1. restructured a-Si3N4 with NH2 and NH, one impact of a neutral 25 eV H atom, incident normal to the surface, aimed at a point 0.1 Å from the highest Si atom, on a line 0.60 Å from H 0.7 Å above the top and 0.66 Å from N at the top, slab at 0 K, depths below the host's highest atom, with negative values above it: r2SCAN molecular dynamics (remark: one trajectory, not a mean; a learned potential made the glass) depth of the impinging particle after 22.2 fs of simulation time -0.69 Å
2. HF-dosed α-quartz SiO2(0001) (9.7 geminal silanols nm⁻², 5.6 HF nm⁻²), one impact of a neutral 25 eV Ar atom, along the normal, aimed 0.1 Å from the highest Si atom, closest distance of the line 0.63 Å to O 3.1 Å above the top and 0.63 Å to H 2.6 Å above the top, with the slab at 0 K, depths taken from the host's highest atom, positive beneath, negative above: r2SCAN molecular dynamics (remark: one trajectory, not a mean) depth of the impinging particle after 53.3 fs of simulation time -2.70 Å, depth of the impinging particle after 121.3 fs of simulation time -1.23 Å, depth of the impinging particle after 207.9 fs of simulation time -2.09 Å, depth of the impinging particle after 294.7 fs of simulation time -3.31 Å, depth of the impinging particle after 412 fs of simulation time -4.82 Å
3. F/Si(100)-(2×1) (two F per dimer, one on each atom), one impact of a neutral 25 eV Kr atom, 0° incidence (along the normal), aimed 0.1 Å from the top Si atom, passing an F 1.5 Å above the top at 0.59 Å and an Si at the top at 0.10 Å, slab temperature 0 K, depths from the uppermost host atom, positive into the slab: r2SCAN molecular dynamics (remark: one trajectory, not a mean) depth of the impinging particle after 1.3 fs of simulation time -4.82 Å, depth of the impinging particle after 9.8 fs of simulation time -4.17 Å, depth of the impinging particle after 18.5 fs of simulation time -3.52 Å, depth of the impinging particle after 27.9 fs of simulation time -2.88 Å, depth of the impinging particle after 40.4 fs of simulation time -2.23 Å, depth of the impinging particle after 54.2 fs of simulation time -1.61 Å
4. fluorinated monoclinic HfO2(-111), with 18.3 F per nm², one impact of a neutral 35 eV Ar atom, incident along the normal, aimed at a point 0.1 Å from the highest atom, which is F, on a line that passes 0.08 Å from F 1.8 Å above the top and 0.69 Å from Hf at the top, slab at 0 K, depths below the host's highest atom, negative above it: r2SCAN molecular dynamics (remark: one trajectory, not a mean) depth of the impinging particle after 1 fs of simulation time -5.00 Å, depth of the impinging particle after 6 fs of simulation time -4.35 Å, depth of the impinging particle after 11 fs of simulation time -3.70 Å, depth of the impinging particle after 16.6 fs of simulation time -3.07 Å, depth of the impinging particle after 19.4 fs of simulation time -2.83 Å, depth of the impinging particle after 42.1 fs of simulation time -2.58 Å